Simulation summary

Compound	Symmetry	System	Theory	Remark	Result	experiment
Al2Ga2SSe5	Cm	-	GGA-PBEsol	-	directionally averaged hole effective mass (harmonic mean) 0.948 m_0; mixing energy relative to GaAlS3 and GaAlSe3 in the Cm structure 4.164 meV atom⁻¹	-
AuCu3Sn4	C2/m	(010) facet, 8.5-Å-thick slab	GGA-PBE	-	density of states within about 0.2 eV of the Fermi energy 0.456 states/eV per atom	-
alpha-trititanium pentoxide	-	(001) facet, 5.0-Å-thick slab	GGA-PBEsol	-	magnetization M 0.00 μB per atom	-
C4NbTa3	P-6m2	neutral tantalum vacancy defect (Vac_Ta) (site 2 of 2), 32-atom cell, μ_i = μ_i(pure element)	r²SCAN	-	ΔE_f 4.03 eV	-
wurtzite cadmium sulfide	P63mc	(11-20) facet, 8.3-Å-thick slab	revPBE+D3	-	ionisation energy 6.03 eV	CdS (P63mc): ionisation energy = 7.21 eV
Hf4ZrN5	R-3m	neutral Hf vacancy (site 1 of 2), 30-atom cell, from the pure elements	PET-OMAD-S (machine-learned potential)	-	ΔE_f 2.39 eV	-
Mo2SSe3	P-6m2	iodine on the selenium site (I_Se) (site 1 of 3), 16.7% I doping	LDA	doubtful	total spin moment m_s of the cell 0.000 μB; largest atomic spin magnetic moment 0.000 μB	-
ZrNBr (zirconium nitride bromide)	-	nanosheet	GGA-PBE	-	theoretical maximum gap around the Fermi energy 1.855 eV; theoretical energy gap between occupied and unoccupied states 1.855 eV	-